compound, space group, case, functional, remark, result
Sr2HfSnO6, I4/m, "(100) surface, 5.6 Å film", DFT-LDA, -, calculated VBM–CBM gap 3.00 eV
C15 Mg2La, Fd-3m, -, DFT (PBEsol), -, mean density of states in a window of roughly ±0.4 eV centred on EF 1.000 states/eV per atom
tetragonal lithium nitride hydride, I41/a, "(001) surface plane, slab thickness = 4.9 Å", rSCAN, -, valence band maximum below the vacuum level 2.69 eV
AgCuAl2, -, "(110) film, about 8 Å thick", DFT-LDA, -, mean density of states in a window of roughly ±0.2 eV centred on EF 0.372 states/eV per atom
orthorhombic Au2Ag, Immm, "(010) surface plane, slab thickness = 8.2 Å", PW91, -, mean density of states in a window of roughly ±0.2 eV centred on EF 0.303 states/eV per atom
monoclinic Ga2Al3As4Sb, Cm, "Cd at the Ga position (site 1 of 2), substitution level 1/6", DFT (PBE), doubtful, energy of substitution 0.81 eV
K2HgO2, I4/mmm, "(100) surface, 3.9 Å film", PBE+D3(BJ), -, valence band maximum below the vacuum level 2.74 eV
trigonal Si2GeSn, P3m1, "Sb at the Sn position, substitution level 1/9", DFT (PBE), -, energy of substitution 0.37 eV